Simulation summary

Formula & Space group & Method & Result \\
\hline
SnSi7C8 & P3m1 & PBEsol & m$_{h}$* (harmonic average over directions) 0.611 m0 \\
tetragonal Ga1 O6 Pb2 V1 & P4/mmm, tetragonal & PBEsol & lattice parameter a 3.863 Å; lattice constant c 7.791 Å; mass per unit volume 9.012 g cm⁻³; mean NN distance 2.046 Å \\
tetragonal C1 Ge1 Pb2 & P-4m2, tetragonal & rev-vdW-DF2 & density of states within about 0.2 eV of the Fermi energy 0.352 states/eV per atom; average electron speed at the Fermi level 4.070 10⁵ m/s \\
NbIr3 & Pm-3m & CHGNet 0.3.0 (machine-learned potential) & bulk elastic modulus 261 GPa \\